near-interface Si dangling-bond defect backed by one Si and two O in SiO2 on Si(110), 1.4 Å into the amorphous SiO2 from interface 1, total charge 0, reaction: Si• + HF → Si-F + H
functional: HISS
remark: one path at one site in one model; the released atom ends up bonded, not free; more than one step, with one saddle converged; not checked against measurements
forward barrier height: 0.30 eV
reverse activation energy: 1.46 eV

a C dangling bond (backed by three Si) near the interface of SiO2 on the polar faces of 4H-SiC, 0.8 Å into the 4H-SiC from interface 2, the C face, (000-1), of 4H-SiC against SiO2, total charge 0, reaction: C-H → bare C + H on a nearby anion
functional: HSE06 hybrid DFT
remark: one path at one site in one model; this method missed its lab check
forward barrier height: 2.76 eV
reverse activation energy: 0.43 eV
reaction energy: 2.33 eV

V_O near the a-SiO2/a-InGaZnO4 interface, model 2, 1.8 Å into the amorphous SiO2 from interface 1, total charge 0, reaction: Si-Si + HF → Si-F + H-Si
functional: RPBE
remark: one path at one site in one model; may include a change elsewhere in the stack; the reactants have a lower arrangement; not checked against measurements
forward barrier height: 1.11 eV
reaction energy: -1.91 eV

dangling bond of O3≡Si• type near the SiO2/Si0.75Ge0.25(001) interface (Si0.75Ge0.25 strained to Si), 3.6 Å into the amorphous SiO2 from interface 2, total charge 0, reaction: Si-H + H2O → Si-OH + H2
functional: r2SCAN+rVV10
remark: one path at one site in one model; not checked against measurements
forward barrier height: 1.50 eV